Computed values

DFT-HSE06 predicts that BePbTe₄Zn₂ (P4̄2m, #111) has a volume per atom of 31 Å³/atom.
DFT-PBEsol gives B₂Mn₂Rh (Cmmm, #65) (+1.5% shear strain between [010] and [001]) a lowest optical-branch frequency at the BZ center (negative for an imaginary mode) of 137.2 1/cm.
DFT (LDA) gives Ge₂La₂Te (R3̄m, #166) an incompressibility of 68 GPa.
DFT-HSE06 gives BiNaSe₂ (R3̄m, #166) a computed direct gap E_g,dir of 1.845 eV.
DFT (LDA) gives BaN₂Zr (P4/nmm, #129) (remark: doubtful: it includes the strain energy of another functional's geometry) a heat of formation of -1.6 eV/atom.
optB86b-vdW predicts that AgAuHfZn (F4̄3m, #216) (remark: without LO-TO splitting) has a maximum zone-center phonon frequency (no LO-TO splitting) of 141 1/cm.
PBEsol+D4 gives RbIBr2 (R-3m) a computed direct gap E_g,dir of 2.028 eV.
DFT-r2SCAN predicts that AgMgZn₂ (I4̄m2, #119) has a mean ρ_0 × λ over crystal directions of 11.30 10⁻¹⁶ Ω m², an in-plane ρλ product of 11.10 10⁻¹⁶ Ω m², a c-axis resistivity scaling figure of merit (ρ_0λ) of 11.73 10⁻¹⁶ Ω m², a Poisson's ratio (Hill) of 0.388, a v_L (polycrystal) of 3.894 km/s and a polycrystalline shear wave velocity of 1.665 km/s.
r²SCAN+D3(BJ) predicts that AgInO₄Sn (I4̄, #82) (remark: doubtful: it relaxed to a cell whose proportions differ from the given one's by over 8%) has a heat of formation of -1.2 eV/atom.
HSE06+D3 gives ScBrI2 (C2/m) (at 3 GPa) an a of 12.29 Å, a unit-cell parameter b of 5.636 Å, a unit cell dimension c of 7.741 Å, a crystallographic density D_x of 4.996 g/cc, a nearest-neighbor distance averaged over all atoms of 2.723 Å and a shortest Sc–X distance (X in the first shell) of 2.621 Å.
DFT-HSE06 predicts that MnNb₂V (Fm3̄m, #225) (remark: doubtful: a missing or small moment may come from starting with too little spin, or none) has a density of states N(E) averaged over approximately E_F ± 0.2 eV of 0.961 states/eV per atom.
DFT-PBEsol gives Na₂Rb₂SeTe (P4mm, #99) an incompressibility of 19 GPa.
HSE06+D3 predicts that HITeTi (R3m, #160) (on the lattice of TiSeHI) (remark: without LO-TO splitting) has a maximum zone-center phonon frequency (no LO-TO splitting) of 967 1/cm.
DFT (LDA) predicts that K2CsSbO4 (I-4) has a C11 of 87.83 GPa, a C12 of 23.04 GPa, a C13 of 20.82 GPa, a C33 of 64.34 GPa and a C44 of -3.13 GPa.
DFT-r2SCAN predicts that Ca2Cl3F (Pmn21) has a harmonic mean of the directional hole effective masses of 2.476 mₑ and a largest normal-mode wavenumber at the simulation cell's Brillouin-zone center of 349.8 1/cm.
DFT (LDA) predicts that Br₂ClLa (Cmcm, #63) has a heat of formation of -2.5 eV/atom.
DFT (LDA) gives Nb₃Ru (Fm3̄m, #225) a density of states N(E) averaged over approximately E_F ± 0.2 eV of 0.535 states/eV per atom and a mean carrier speed at the Fermi energy of 5.646 10⁵ m/s.
DFT-HSE06 predicts that NbWMo2Si8 (Pmmm) has a heat of formation of -0.5 eV/atom.
AM05 gives germanium ditelluride (P3̄m1, #164) (remark: doubtful) a mean carrier speed at the Fermi energy of 9.752 10⁵ m/s.
PET-MAD-S 1.6 (machine-learned potential) gives K2SnZn2Te4 (C2/m) a lowest optical-branch frequency at the BZ center (negative for an imaginary mode) of 42.74 1/cm.
PET-MAD-S 1.6 (machine-learned potential) gives CuGaMg₄ (I422, #97) a Hill-averaged shear modulus G_H of 26.53 GPa, a Hill-averaged Young's modulus of 68.20 GPa, a C11 of 75.30 GPa, a C12 of 43.90 GPa, a C13 of 36.94 GPa and a C33 of 91.04 GPa.
rigid-ion Morse (force field) predicts that GeO₄Ti (Cmmm, #65) (+1.5% uniaxial strain along [001]) has an E(ε) − E(0) of 2.761 meV atom⁻¹ and a uniaxial stress (+ tensile, − compressive) of 5.868 GPa.
MACE-MPA-0 (machine-learned potential) gives NbO₄Pb₂ (I4/mmm, #139) a C11 of 200.9 GPa, a C12 of 52.16 GPa, a C13 of 65.95 GPa, a C33 of 127.7 GPa and a C44 of -240.5 GPa.
DFT-HSE06 predicts that CuN₂S₂Sc₃ (P4̄m2, #115) (on the lattice of CuIn3N2S2) has a computed direct gap E_g,dir of 1.879 eV.